cleavage of the PO–Cl bond in gas-phase POCl / r²SCAN-D4//ωB97X-D3(BJ) (remark: not checked against measurements) / bond dissociation energy at 0 K: 3.84 eV
cleavage of the Si(NH2)2–Cl bond in gas-phase SiCl(NH2)2 / B2GP-PLYP-D3(BJ)//ωB97X-D3(BJ) (remark: not checked against measurements) / bond dissociation energy at 0 K: 2.75 eV
cleavage of the XeF3–F bond in gas-phase XeF4 / r²SCAN-D4//ωB97X-D3(BJ) (remark: not checked against measurements) / bond dissociation energy at 0 K: 2.41 eV
gas-phase dissociation HfCpCl2 → HfCpCl + Cl / r²SCAN-D4//ωB97X-D3(BJ) (remark: not checked against measurements; a ground state's spin is unsure) / bond dissociation energy at 0 K: 5.37 eV
the gas-phase dissociation GaMe2(SiMe3) → GaMe(SiMe3) + CH3 / ωB97M-V//ωB97X-D3(BJ) (remark: not checked against measurements) / bond dissociation energy at 0 K: 3.12 eV
the gas-phase dissociation MoCpF2 → MoF2 + Cp / PBE0-D3(BJ)//ωB97X-D3(BJ) (remark: not checked against measurements; a ground state's spin is unsure) / bond dissociation energy at 0 K: 3.53 eV
the gas-phase dissociation ClOF → ClO + F / PBE0-D3(BJ)//ωB97X-D3(BJ) (remark: not checked against measurements) / bond dissociation energy at 0 K: 1.51 eV
the gas-phase dissociation NiCl2(OH2) → NiCl(OH2) + Cl / r²SCAN-D4//ωB97X-D3(BJ) (remark: not checked against measurements) / bond dissociation energy at 0 K: 3.67 eV
cleavage of the CH–O bond in gas-phase HCO / PBE0-D3(BJ)//ωB97X-D3(BJ) (remark: not checked against measurements) / bond dissociation energy at 0 K: 8.38 eV
cleavage of the AlI2–I bond in gas-phase AlI3 / PBE0-D3(BJ)//ωB97X-D3(BJ) (remark: not checked against measurements) / bond dissociation energy at 0 K: 3.28 eV
the gas-phase dissociation SnBr3I → SnBr2I + Br / CCSD(T)//ωB97X-D3(BJ) (remark: not checked against measurements) / bond dissociation energy at 0 K: 2.93 eV
cleavage of the TaO–H bond in gas-phase Ta(O)H / B2GP-PLYP-D3(BJ)//ωB97X-D3(BJ) (remark: not checked against measurements; a ground state's spin is unsure) / bond dissociation energy at 0 K: 2.39 eV